The point defect V(P)^{0} in EuAgP (space group P63/mmc) (24-atom supercell, referenced to the pure elements) was studied in r²SCAN, where its formation energy equals 3.24 eV.
Within HSEsol, a (100) slab of PuOBr (space group P4/nmm) (film thickness 10.1 Å) is found to have a highest spin moment of any atom of 4.348 μB.